magnesium zinc oxide Mg2ZnO3 in P-6m2, hexagonal / PBEsol / computed bandgap: 1.8 eV
GeSi2O6 in C2, +1.2% biaxial strain in the (010) plane / rigid-ion Morse (force field) / strain energy Es: 1.026 meV per atom / mean in-plane stress (negative in compression): 0.991 GPa
hexagonal close-packed Pd, (10-10)-plane biaxial strain: -1% / PBEsol / frequency of the lowest Γ-point optical mode (negative values denote imaginary frequencies): 69.83 cm-1
LiVSeO4 in Pnma, orthorhombic / r2SCAN / magnetic moment: 0.0 μB/atom